Calculated properties

r²SCAN+rVV10 predicts that a cubic ZnTe (110)/orthorhombic InI (010) junction has a work of interfacial separation of 0.22 J/m², a minimum interfacial distance of 2.74 Å and an interface dipole of 0.35 eV.

r²SCAN+rVV10 gives a cubic V (100)/trigonal Te (10-10) junction (remark: this method failed a lab check: work of separation) a work of interfacial separation of 3.06 J/m².

r²SCAN+rVV10 gives Fm-3m Al(111) on R-3m Sb2Te2Se(0001) (remark: this method failed a lab check: work of separation) a work of interfacial separation of 0.48 J/m².

r²SCAN+rVV10 predicts that a trigonal MgAl2C2 (10-11)/tetragonal BaO2 (110) junction has a work of interfacial separation of 0.76 J/m², a minimum interfacial distance of 1.91 Å and an interface dipole of 3.00 eV.

r²SCAN+rVV10 gives a Pd (001) coating on fluorite-structured BaF2 (111) (remark: this method failed a lab check: a work of adhesion's change between two substrates) a work of separation (WoS) of 0.63 J/m², a W_ad (capped at 2γ_metal) of 0.63 J/m² and a θ_c of 134 degrees.

r²SCAN+rVV10 predicts that P4/nmm ZrSiS(001) on Pm-3m CsHgF3(100) (remark: this method failed a lab check: work of separation) has a work of interfacial separation of 1.23 J/m².

r²SCAN+rVV10 gives Au(001) on TiSi2(010) (C49 structure) a work of separation (WoS) of 2.79 J/m², a W_ad (capped at 2γ_metal) of 2.79 J/m², a θ_c of 2 degrees and an equilibrium interfacial distance d_0 of 1.66 Å.

r²SCAN+rVV10 gives a trigonal Ba5Ta4O15 (0001)/tetragonal MnF2 (101) junction a work of interfacial separation of 0.51 J/m², a minimum interfacial distance of 2.76 Å and an interface dipole of -0.55 eV.

r²SCAN+rVV10 gives a tetragonal SrO2 (001)/orthorhombic LiC (011) junction a work of interfacial separation of 0.80 J/m², a minimum interfacial distance of 1.99 Å and an interface dipole of 0.13 eV.

r²SCAN+rVV10 predicts that a tetragonal TeO2 (101)/tetragonal CuBS2 (103) junction has a work of interfacial separation of 0.48 J/m², a minimum interfacial distance of 1.94 Å and an interface dipole of -0.77 eV.

r²SCAN+rVV10 gives Fd-3m YPt2(110) on Pnma YAlO3(001) (remark: this method failed a lab check: work of separation) a work of interfacial separation of 2.05 J/m².

r²SCAN+rVV10 predicts that P-3m1 Ag2F(01-11) on R-3m Sb(0001) has a work of interfacial separation of 0.79 J/m², a minimum interfacial distance of 2.72 Å and a work function difference (film minus the substrate) of 0.43 eV.

r²SCAN+rVV10 predicts that P4/mmm TiAlN2(001) [rock salt (100)] on Pnma PdGe(011) has a work of interfacial separation of 2.00 J/m², a minimum interfacial distance of 2.50 Å and a work function difference (film minus the substrate) of -3.08 eV.

r²SCAN+rVV10 predicts that a tetragonal CdSiAs2 (110)/tetragonal ZnGeAs2 (110) junction has a work of separation (WoS) of 1.58 J/m², a minimum distance across the interface of 2.38 Å and an interface dipole of -0.16 eV.

r²SCAN+rVV10 predicts that P-3m1 CaZn2As2(0001) on Pca21 HfO2(100) has a work of interfacial separation of 0.86 J/m², a minimum interfacial distance of 2.02 Å and an interface dipole of 0.40 eV.

r²SCAN+rVV10 predicts that a tetragonal ZnSnSb2 (110)/cubic ScPdSb (110) junction has a work of interfacial separation of 1.83 J/m², a minimum interfacial distance of 2.68 Å and an interface dipole of 0.20 eV.